DFT results

crystal  space group  case  functional  remark  result  observed
In2O2ClBr  #25  -  MACE-MPA-0+D3(BJ) (machine-learned potential)  -  minimum optical phonon frequency ω_min at the Γ point (imaginary modes negative) 54.31 cm-1  -
ScPtNS  #123  -  RPA@r²SCAN  -  formation energy per atom -0.68 eV atom⁻¹  -
N  #15  at 4 GPa  HSE06+D3  -  distance from nitrogen to the furthest atom in its first coordination sphere 1.101 angstrom; relative volume variation -29.38 %  -
NiPd4In  #65  at 6 GPa  r²SCAN  -  distance from palladium to the furthest atom in its first coordination sphere 2.797 angstrom; relative volume variation -3.266 %  -
SrIr3In2  #191  -  r²SCAN  -  mass per unit volume 12.22 g/cc; mean nearest-neighbour distance 2.802 angstrom; a-axis length 5.735 angstrom; unit-cell parameter c 4.266 angstrom; ⟨dNN⟩ (In site, 6-fold coordination) 2.700 angstrom  -
CdZn4O5  Immm  -  GGA-PBEsol  -  calculated VBM–CBM gap 0.36 eV  -
NaBa2O6I  #225  -  rSCAN  -  V/N 14.4 Å3/atom  -
Pb6SiGeO2  P4/mmm  -  BEEF-vdW  doubtful  density of states N(E) averaged over approximately EF ± 0.2 eV 0.220 states/eV per atom  -
YSc3Pd8Cu4  #71  +1.5% uniaxial strain along [001]  WC  -  density of states N(E) averaged over approximately EF ± 0.4 eV 0.323 states/eV per atom  -
C4H9NO4Se  Pc  -  HSE06+D3  -  V/N 9.9 Å3/atom  -
CdAl4P4Te  #160  -  PET-OMat-S (machine-learned potential)  -  shear modulus (VRH average) 32.66 GPa; Young's modulus (Voigt–Reuss–Hill average) 84.57 GPa; elastic stiffness constant C11 120.0 GPa; elastic stiffness constant C12 41.92 GPa; elastic stiffness constant C13 38.22 GPa; elastic stiffness constant C33 142.2 GPa  -
BiSb3S3  R-3m  +1% biaxial strain in the (0001) plane  rVV10  -  V/N 28.2 Å3/atom  -
TiReS4  #164  at 2 GPa  rev-vdW-DF2  -  net magnetic moment μ 0.07 μB/atom  -
Fe5CoNi  #160  +1.5% biaxial strain in the (10-10) plane  MEAM (force field)  -  V/N 11.7 Å3/atom  -
Pd9NiAg2  #123  -1% biaxial strain in the (001) plane  r²SCAN  -  density of states N(E) averaged over approximately EF ± 0.4 eV 1.038 states/eV per atom; near-EF spin polarization -31.36 %  -
TiRuCu  #63  -  GGA-PBEsol  -  mass per unit volume 8.841 g/cc; mean nearest-neighbour distance 2.539 angstrom; a-axis length 3.117 angstrom; lattice parameter b 12.79 angstrom; unit-cell parameter c 4.005 angstrom; ⟨dNN⟩ (Ru site, 12-fold coordination) 2.710 angstrom  -
Ta2Nb2C5  Cm  -2.4% biaxial strain in the (001) plane  PET-OMat-S (machine-learned potential)  -  E_strain 25.78 meV/atom; mean in-plane stress σ∥ (positive = tensile) -14.57 GPa  -
BaPdCl6  #166  -  r²SCAN+D3(BJ)  -  mass per unit volume 3.776 g/cc; mean nearest-neighbour distance 2.436 angstrom; unit-cell parameter c 7.978 angstrom; ⟨dNN⟩ (Ba site, 6-fold coordination) 3.213 angstrom  -
V2PdAu  P4/mmm  -  MS1  -  density of states N(E) averaged over approximately EF ± 0.2 eV 0.991 states/eV per atom; mean Fermi speed 3.041 10⁵ m/s  -
In4Ga3P3As4  #160  -  PET-OMat-S (machine-learned potential)  -  V/N 25.8 Å3/atom  -
Ga2B2P3Sb  R3m  -  v2-sregTM  -  reciprocal of the direction-averaged inverse hole effective mass 0.244 mₑ  -
Cu3Au-type VPt3  -  -  HSE06  -  elastic stiffness constant C44 135.2 GPa; largest single-site spin moment (m_max) 1.941 μB; Poisson's ratio (Voigt–Reuss–Hill average) 0.306; polycrystalline P-wave velocity 4.635 km/s; polycrystalline transverse sound velocity 2.450 km/s; Debye temperature derived from elastic moduli 331.7 K  VPt3 (phase not stated): ordered moment 1 μB (for V, 1.7 K, atomically ordered)
RuIn3  #136  -2.4% uniaxial strain along [100], other dimensions held  HSE06  -  mean nearest-neighbour distance 2.636 angstrom; min. In–1NN distance 2.604 angstrom; distance from indium to the furthest atom in its first coordination sphere 2.784 angstrom  -
SnS2  #227  -  rSCAN  -  V/N 23.6 Å3/atom  -
HfMn3Ga8  #156  -  r²SCAN  -  net magnetic moment μ 0.93 μB/atom  -
LiIBr2  #166  -  PET-OMat-S (machine-learned potential)  -  minimum optical phonon frequency ω_min at the Γ point (imaginary modes negative) 43.71 cm-1  -
Ti7Te  Fm-3m  on the lattice of Zr7Te  PBEsol+DMFT  -  long-time d-shell moment in the paramagnet (maximum over sites) 0.660 μB; max. d-shell μ_inst 1.795 μB; mass enhancement m*/m 1.440  -
Tl4F3Br  #47  -  GGA-PBEsol  -  calculated lowest direct bandgap 1.293 eV  -
PdCo6  #12  -  GGA-PBEsol  -  V/N 11.1 Å3/atom  -
Cu3Nb2S8  P-3m1  on the lattice of Pd3Nb2S8  rVV10  -  density of states N(E) averaged over approximately EF ± 0.4 eV 0.494 states/eV per atom; near-EF spin polarization 2.15 %; largest single-site spin moment (m_max) 0.195 μB  -
Ca2AuO2Cl  #166  -2% biaxial strain in the (0001) plane  r²SCAN  -  V/N 18.4 Å3/atom  -
KZn4As3  #123  -  r²SCAN  -  reciprocal of the direction-averaged inverse hole effective mass 0.540 mₑ  -